Computed values

With r2SCAN meta-GGA, we obtain for AlB₂N₃ (No. 44) (-0.5% uniaxial strain along [010]) an E(ε) − E(0) of 0.386 meV/atom and a tension-positive uniaxial stress of -3.049 GPa.